DFT (r2SCAN) run on a-InGaZnO (In:Ga:Zn = 3:1:1), In atom (with a share of the trapped electrons; neighbours O at 2.12, 2.16 and 2.25 Å; nearest metal Zn at 2.80 Å; 1.58 Å from the defect) at an O vacancy with one H 2.2 Å away (charge -1; as H on metal; the missing O was bonded to 2 In and 1 Zn; the metals nearest to the vacant site are In at 1.6 Å, Zn at 1.7 Å, In at 2.4 Å, Ga at 3.3 Å and In at 3.5 Å) (remark: a learned potential made the glass; it may ionize in a larger cell; metals trap two of the electrons, and in HSE06 such forms are almost never as stable as charge +1) finished: increase in s-electron count within the atomic sphere relative to the same atom without the defect = 0.20